DFT results

r2SCAN+rVV10 run on tetragonal AgZn2InTe4 [I-4] finished: hydrogenic donor ionization energy ED = 10.0 meV, donor Bohr radius = 64.0 Å, static dielectric constant for point-charge screening = 11.3
r2SCAN meta-GGA run on triclinic Ga9As8N [P1] finished: hydrogenic donor ionization energy ED = 2.7 meV, donor Bohr radius = 178.3 Å, static dielectric constant for point-charge screening = 15.1
r2SCAN meta-GGA run on tetragonal MgIn2GeN4 [I-42m] finished: hydrogenic donor ionization energy ED = 18.4 meV, donor Bohr radius = 36.6 Å, static dielectric constant for point-charge screening = 10.7
r2SCAN meta-GGA run on orthorhombic perovskite SrZrO3 [Pnma] finished: hydrogenic donor ionization energy ED = 12.8 meV, donor Bohr radius = 15.6 Å, static dielectric constant for point-charge screening = 35.6
r2SCAN+rVV10 run on xilingolite (Pb3Bi2S6) finished: hydrogenic donor ionization energy ED = 0.9 meV, donor Bohr radius = 92.2 Å, static dielectric constant for point-charge screening = 86.3
r2SCAN meta-GGA run on tetragonal Zn2SnS4 [I-42m] finished: hydrogenic donor ionization energy ED = 55.6 meV, donor Bohr radius = 15.0 Å, static dielectric constant for point-charge screening = 8.7
r2SCAN+rVV10 run on B3 AlSb finished: hydrogenic donor ionization energy ED = 38.9 meV, donor Bohr radius = 15.7 Å, static dielectric constant for point-charge screening = 11.4
r2SCAN meta-GGA run on YAlGeO5 [Pbam] finished: hydrogenic donor ionization energy ED = 60.1 meV, donor Bohr radius = 10.9 Å, static dielectric constant for point-charge screening = 10.9
r2SCAN meta-GGA run on monoclinic HfSnO4 [P2/c] finished: hydrogenic donor ionization energy ED = 35.5 meV, donor Bohr radius = 12.3 Å, static dielectric constant for point-charge screening = 16.1
r2SCAN meta-GGA run on triclinic K3BiO4 [P-1] finished: hydrogenic donor ionization energy ED = 215.5 meV, donor Bohr radius = 4.6 Å, static dielectric constant for point-charge screening = 8.2
r2SCAN meta-GGA run on orthorhombic MgCd3S4 [Pmn21] finished: hydrogenic donor ionization energy ED = 46.7 meV, donor Bohr radius = 18.9 Å, static dielectric constant for point-charge screening = 8.2
r2SCAN meta-GGA run on HfOS [P213] finished: hydrogenic donor ionization energy ED = 76.8 meV, donor Bohr radius = 6.18 Å, static dielectric constant for point-charge screening = 15.3
r2SCAN meta-GGA run on O3-NaScO2 [R-3m] finished: hydrogenic donor ionization energy ED = 174.88 meV, donor Bohr radius = 3.3 Å, static dielectric constant for point-charge screening = 13.7
r2SCAN meta-GGA run on orthorhombic Mg2CdSeS2 [Cmc21] finished: hydrogenic donor ionization energy ED = 70.0 meV, donor Bohr radius = 14.1 Å, static dielectric constant for point-charge screening = 7.4
r2SCAN meta-GGA run on MgSn(BO3)2 [R-3] finished: hydrogenic donor ionization energy ED = 228.3 meV, donor Bohr radius = 4.1 Å, static dielectric constant for point-charge screening = 8.0
r2SCAN+rVV10 run on tetragonal AgZn2GaSe4 [I-42m] finished: hydrogenic donor ionization energy ED = 16.4 meV, donor Bohr radius = 44.3 Å, static dielectric constant for point-charge screening = 9.9
r2SCAN meta-GGA run on ZnAlAsSe [R3m] finished: hydrogenic donor ionization energy ED = 20.7 meV, donor Bohr radius = 34.9 Å, static dielectric constant for point-charge screening = 10.0
r2SCAN+rVV10 run on orthorhombic PtGeSe [Pca21] finished: hydrogenic donor ionization energy ED = 4.4 meV, donor Bohr radius = 68.1 Å, static dielectric constant for point-charge screening = 23.9
r2SCAN+rVV10 run on Ca4ZnSe5 [R3m] finished: hydrogenic donor ionization energy ED = 88.9 meV, donor Bohr radius = 10.2 Å, static dielectric constant for point-charge screening = 7.9
r2SCAN meta-GGA run on orthorhombic CsIn3O5 [Pnma] finished: hydrogenic donor ionization energy ED = 28.3 meV, donor Bohr radius = 18.9 Å, static dielectric constant for point-charge screening = 13.5